Simulation summary

rhombohedral ScInO₃(0001) (space group No. 148), d_slab = 14.2 Å by DFT (LDA) → surface energy σ 1.43 J m⁻²
PtAgCu2 (space group Pmm2) by PET-MAD-S 1.6 (machine-learned potential) (remark: without LO-TO splitting) → highest Γ-point phonon frequency 203 cm⁻¹
orthorhombic GaTeCl (space group No. 58), two-dimensional (2D) nanosheet, 1L by HSE06+D3(BJ)-ATM → E_vac − E_CBM 3.88 eV
tetragonal MoNi(001) (space group No. 129), d_slab = 10.9 Å by DFT-PBEsol → work function 4.31 eV
fluorite-type SrF₂(111), d_slab = 13.3 Å by WC (remark: doubtful: it includes the strain energy of another functional's geometry) → surface energy σ 0.36 J m⁻² [measured: surface energy 0.356 J/m² (single crystal, (111) face, cleavage)]
trigonal In₃GaN₄ (space group No. 156), sulfur on the nitrogen site (S_N) (site 4 of 4), 1 out of 16 by DFT-PBEsol → lattice parameter a 3.487 Å, c-axis length 11.42 Å, avg. dopant–NN distance (4 neighbors) 2.465 Å, ΔV/V (per-atom volumes) 3.692 %
GaAlAsSb (space group Cm) by DFT-PBE → calculated max. energy gap near EF 0.337 eV, calculated highest occupied to lowest unoccupied eigenvalue gap 0.337 eV
TiNbSi4 (space group F222) by PET-OMat-S (machine-learned potential) → incompressibility 157 GPa
monoclinic SnGeSb₄Se₈ (space group No. 8) by vdW-DF-cx (remark: doubtful: it includes the strain energy of another functional's geometry) → formation energy per atom -0.30 eV/atom
tetragonal CdZn₄S₅(100) (space group No. 119), d_slab = 7.8 Å by DFT (LDA) (remark: doubtful: it includes the strain energy of another functional's geometry) → surface energy σ 0.66 J m⁻²
monoclinic BiSbSeTe₂(010) (space group No. 8), d_slab = 6.4 Å by LAK → IP 4.63 eV
monoclinic Bi₂TeSSe (space group No. 6) by optB88-vdW → energy relative to the composition-weighted average of Bi₂Te₂Se and Bi₂S₂Se in their P2/m forms 24.60 meV/atom
tetragonal NbNO(110) (space group No. 109), d_slab = 9.7 Å by LAK → IP 6.56 eV
tetragonal MgGePb₂N₄ (space group No. 82), indium on the germanium site (In_Ge), 1 out of 4 by DFT (LDA) (remark: doubtful: it includes the strain energy of another functional's geometry) → ΔE_sub 0.79 eV
monoclinic MgCd₂Hg₃S₆ (space group No. 8) by PET-OMAD-S (machine-learned potential) → formation energy per atom -0.54 eV/atom
α-GeTe(112̄0) (space group No. 160), d_slab = 4.2 Å by DFT-PBE → average nearest-neighbor distance 2.797 Å, film thickness measured between the outermost atomic centers 2.189 Å, minimum atomic pair distance r_min 2.797 Å